DFT results

Ge(111) whose top-layer Ge atoms each carry one F, etch step Cl2(g) → Cl (on a further Ge) + Cl (on a further Ge), with the surface's Ge-Ge and Ge-Ge parted, and Ge-F formed (the first reaction of Cl2 near the Ge-Ge back bond of (*Ge)GeF3; once the site has reacted with 2 F2), 1.25 nm² cell / RPBE//r²SCAN+rVV10 (remark: r2SCAN+rVV10 missed its lab check on barriers; an adsorbed atom starts beneath the surface; another bond may react more easily) / activation barrier (from the adsorbed state) 0.85 eV / transition-state energy (relative to the separated reactants) 1.43 eV / overall barrier (largest rise from any state to a later one) 1.43 eV
OH-terminated α-cristobalite SiO2(101) with 4.9 OH nm⁻² as single silanols, reaction La-O-H* + ZrCl4 → La-O-ZrCl3* + HCl (next cycle's ligand exchange; following O-H* + LaCp3 → O-La(C5H5)2* + CpH and then O-La(C5H5)2* + H2O → O-La(C5H5)(OH)* + CpH and then O-La(C5H5)(OH)* + H2O → O-La(OH)2* + CpH; the grafted La is bonded to two O and two OH of the surface), 1.63 nm² cell / HSE06-D3(BJ)//r²SCAN+rVV10 (remark: r2SCAN+rVV10 missed its lab check on barriers; a lower path may exist; the starting surface has a lower form) / activation barrier (from the adsorbed state) 1.18 eV / transition-state energy (relative to the separated reactants) -1.16 eV / reverse barrier (from an intermediate) 0.30 eV / overall barrier (largest rise from any state to a later one, desorption included) 1.40 eV
β-Si3N4(0001) with 6.0 NH2 and 6.0 NH per nm², etch step (*N)SiF3 + H(g) → *N• + SiHF3(g) (H• breaking the last Si-N back bond, from the Si side; once the site has reacted with 2 HF), 1.50 nm² cell / r²SCAN+rVV10 (remark: this method missed its lab check on barriers; a lower path may exist; any barrier to the etchant's arrival is left out; semilocal DFT tends to lower or remove radicals' barriers; the saddle covers only a later part of the step) / activation barrier (from the adsorbed state) 0.74 eV / transition-state energy (relative to the separated reactants) 0.61 eV / overall barrier (largest rise from any state to a later one, desorption included) 0.86 eV